DFT (r2SCAN) predicts that Ru3Al2Ge [P-3m1] has a magnetic moment per atom of 0.0 μ_B/atom.

r²SCAN+rVV10 gives pyrochlore neodymium zirconate (remark: 4f moments left out) a magnetic moment per atom of 0.0 μ_B/atom.

r²SCAN+D4 predicts that Ho3AlC3 [Pnma] (remark: 4f moments left out) has a magnetic moment per atom of 0.0 μ_B/atom.

DFT (r2SCAN) gives Rh7Zn [Fm-3m] a magnetic moment per atom of 0.0 μ_B/atom.

r²SCANh gives SrZn15Si8O32 [P1] a magnetic moment per atom of 0.0 μ_B/atom.

r²SCAN+rVV10 gives Sr2Ga [Pnma] a magnetic moment per atom of 0.0 μ_B/atom.

DFT (r2SCAN) predicts that orthorhombic Sc$_{3}$Mn$_{4}$Al$_{4}$ [Immm, no. 71] has a magnetic moment per atom of 0.0 μ_B/atom.

DFT (r2SCAN) gives tetragonal HfNbSb [I4/mmm, no. 139] a magnetic moment per atom of 0.0 μ_B/atom.